* (0001)-oriented SnMn$_3$ surface (P6$_3$/mmc, no. 194), film thickness 8.6 Å: DFT (PBE) surface energy per unit area 1.51 J/m2